First-principles data

With transition-state theory on r2SCAN+rVV10, we obtain for the reaction Si-O + H2S → Si-SH + H-O of one molecule with one Si-O bond in amorphous La2Si2O7 network (at one 1.66 Å bond picked as typical, with the attacked Si bonded to 4 O, and the leaving O to 2 Si at an angle of 118° to the bond) (remark: not checked against measurements; a learned potential made the glass; other bonds change too; may be several orders of magnitude too high; the search is unsure in glasses with a metal; the highest of 2 saddles; includes the molecule's move from another atom, where it may react more easily; rough, as the saddle's unstable mode wasn't resolved; a higher saddle may lie on the way; no tunnelling or back reaction) a base-10 logarithm of the unimolecular rate constant in s⁻¹ for reaction of the pre-reactive complex at 25 °C of -4.8. Calculations on near-surface outward diffusion of atomic H in the Sc-terminated ScSi(010) slab (axes c < a < b, the most weakly bound atom of an adsorbed layer of 10.3 H atoms/nm² (6 per cell), with the others left on the surface, from its most stable site up to 2.15 Å deep to that on the surface, no tunneling) with r2SCAN+rVV10 + harmonic transition-state theory on rescaled rev-vdW-DF2 geometries and vibrations (remark: not checked against measurements) yield a log10 of the rate coefficient in 1/s at 200 °C of 8.4, a log10 of the rate coefficient in 1/s at 300 °C of 9.2 and a log10 of the rate coefficient in 1/s at 400 °C of 9.8.